First-principles data

ZnN6 (space group C2); PET-MAD-S 1.6+D3(BJ) (machine-learned potential); frequency of the lowest Γ-point optical mode (negative values denote imaginary frequencies): 46.80 cm^-1
In5Ga3Bi8 (space group C2/m); MACE-MPA-0 (machine-learned potential); cell volume per atom: 29.5 Å³/atom